Computed values

Formula; Functional; Lattice constant a [Å]; experimental value
cubic Nb₃Sn; r²SCAN; 5.304; a = 5.289 Å (A15, stoichiometric composition)